With DFT (PBE), we obtain for ZrNi2ZnSb2 in I-42d, No. 122 a volume of 18.7 Å³ per atom.